Calculated properties

Q: What does r2SCAN, of the electrons alone, at long wavelengths give for beryllium metaphosphate (BeP2O6) (space group Cc)?
A: The birefringence is 0.032 and the refractive index is 1.447.

Task: estimate the r2SCAN+rVV10 result for NaBe4P3 (space group Cmcm).
Answer: volume 13.7 Å³/atom